crystal  space group  case  method  remark  result  experiment
C40 VSi2  -  -  PBE  -  near-Fermi-level density of states (DOS, window half-width ≈ 0.4 eV) 0.473 states/eV per atom  -
alpha-GeTe (11-20) surface  -  film thickness 6.2 Å  PBEsol  -  calculated direct band gap 0.572 eV  -
Na4SiGeS5O  Cm, #8  -  PBE  -  hole effective mass mh* harmonically averaged over directions 1.308 m_e; ΔH_mix relative to Na4SiGeO6 (Cm) and Na4SiGeS6 (Cm) -8.736 meV atom⁻¹  -
C  R-3m, #166  substitutional oxygen atom (O_C) (site 2 of 2), on 1 of 64 sublattice sites  HSE03  doubtful: the k-points may have missed a band edge, or a crossing of bands  calculated largest spacing between adjacent energy levels near the Fermi level 0.218 eV; calculated energy gap between occupied and unoccupied states 0.218 eV  undoped C (phase not stated): band gap = 5.33 eV (insulating carbon (diamond))
Ga2AlAs3  Cm, #8  neutral interstitial oxygen atom (O_i), 30-atom supercell  PBEsol  -  maximum change in position of a host atom 0.477 Å  -
HfMoN2  P-6m2, #187  -  PET-OMat-S (machine-learned potential)  -  mean atomic volume 10.9 Å³ per atom  -
Cd2SeTe  P3m1, #156  neutral selenium antisite on the tellurium site (Se_Te), 36-atom supercell  PBEsol  -  average nearest-neighbor outward relaxation at the defect site -0.133 Å; maximum change in position of a host atom 0.149 Å  -
Pb2SSe (11-20) surface  R-3m, #166  film thickness 6.5 Å  LDA  -  E_vac − EF 4.63 eV  -
Ge3Sn3Si2  Cm, #8  -  r2SCAN  doubtful: it includes the strain energy of another functional's geometry  ΔH_mix relative to Ge3Si5 (Cm) and Ge3Sn5 (Cm) 67.94 meV atom⁻¹  -
Cd3F2Br2Cl2  Fmmm, #69  -  SevenNet-0 (machine-learned potential)  -  arithmetic mean of the Voigt and Reuss shear moduli 9.39 GPa; isotropic Young's modulus in the Voigt–Reuss–Hill (VRH) scheme 25.32 GPa; maximum zone-centre vibrational frequency of the computational cell 427.9 cm^-1  -
PbSi3  R3m, #160  arsenic atom occupying a silicon lattice site (As_Si) (next to 3 Pb and 1 Si), x_As = 4.76%  PBEsol  -  lattice constant a 4.082 Å; c 20.27 Å; ⟨dNN⟩ (dopant site, 4-fold coordination) 2.613 Å; change in average atomic volume 0.569 %  -
LuScGa2O6  P-3m1, #164  -  PBE  doubtful: it includes the strain energy of another functional's geometry  ΔH_mix relative to LuGaO3 (P63/mmc) and ScGaO3 (P63/mmc) 7.767 meV atom⁻¹  -
Zn2SSe (11-20) surface  R3m, #160  film thickness 7.8 Å  PBEsol  -  electron affinity χ 3.69 eV  -
LuYNi2In  Amm2, #38  -  PBE  -  near-Fermi-level density of states (DOS, window half-width ≈ 0.2 eV) 0.555 states/eV per atom  -
NiPt (10-10) surface  R-3m, #166  film thickness 5.4 Å  PBEsol  -  average distance from each atom to its closest neighbor 2.498 Å; z_max − z_min of the slab's atomic positions 4.564 Å; separation of the closest pair of atoms 2.428 Å  -
PtSi  -  (010) film, about 7 Å thick  PBEsol  -  near-Fermi-level density of states (DOS, window half-width ≈ 0.2 eV) 0.380 states/eV per atom  -